We ran r²SCAN on zinc-blende HgSe (F$\bar{4}$3m, #216) (+2.4% (001) biaxial strain) and found that its density is 7.746 g/cc, its mean nearest-neighbour (NN) spacing is 2.692 Å, its d$_{min}$(Se–first shell) is 2.692 Å, its maximum distance from Se to its first-shell neighbors is 2.692 Å and its strain perpendicular to the (001) plane is -3.748 %. Measurements on unstrained HgSe (F-43m) find a density of 8.25 g/cm³ (300 K).
When orthorhombic Cd$_4$S$_3$Te (Amm2, #38) is calculated with PBE0@PBE, the theoretical minimum direct band gap is 1.709 eV.
When 3C-GaP is calculated with PW91 (remark: doubtful), the electron effective mass is 0.10 m_e. When GaP (F-43m) is measured, the electron mass is 0.25 m_e (n-type, cyclotron mass, B along [100], pulsed-field cyclotron resonance).
When a 2D sheet of CoBr$_2$ is calculated with LDA (remark: doubtful: the k-mesh, or the interpolation on it, may be too coarse), the mean 2D Young's modulus is 43.70 N/m.